OFR2 predicts that Ag$_2$SbTe$_2$Se [Cmc2$_1$] has a N(E) within ~0.4 eV of E$_F$ of 0.613 states/eV per atom. rVV10 predicts that a nanosheet of Nb$_3$SBr$_7$ [P3m1] (1L) has an orientationally averaged effective hole mass (harmonic average) of 4.309 mₑ. PBEsol+DMFT predicts that Li substituting for Si in Co2Si [Pnma] (1 in 8) has a largest screened d-shell local moment in the paramagnetic phase of 0.498 μB and a max. d-shell μ$_{inst}$ of 1.476 μB. r2SCAN predicts that neutral interstitial Kr in Mg$_3$Si$_2$ (magnesium silicide) [P4/mbm] (40-atom supercell) has a N(E) within ~0.4 eV of E$_F$ of 0.266 states/eV per atom.